Simulation summary

r2SCAN+rVV10 run on NO on aminated m-HfO₂(001) with 3.8 nm⁻² of bridging NH₂ and 3.8 nm⁻² of bridging OH, non-dissociative adsorption, θ = 0.95 nm⁻² (remark: the surface is metastable, as it has a lower form) finished: substrate deformation energy E_def,sub = 0.04 eV, adsorbate deformation energy = 0.00 eV, adsorbate-surface interaction energy E_int at the adsorbed geometry = -0.50 eV, nonlocal correlation contribution to the adsorption energy (dispersion) = -0.15 eV, change in vibrational zero-point energy (ZPE) due to adsorption = 0.04 eV, maximum adsorbate vibrational wavenumber (harmonic approximation) = 1914 1/cm
r2SCAN+rVV10 run on SiBr4 adsorbed on Si(111), with one H on each top Si atom, coverage 0.87 per nm², intact finished: substrate deformation energy E_def,sub = 0.00 eV, adsorbate deformation energy = 0.00 eV, adsorbate-surface interaction energy E_int at the adsorbed geometry = -0.32 eV, nonlocal correlation contribution to the adsorption energy (dispersion) = -0.27 eV, change in vibrational zero-point energy (ZPE) due to adsorption = 0.01 eV, maximum adsorbate vibrational wavenumber (harmonic approximation) = 491 1/cm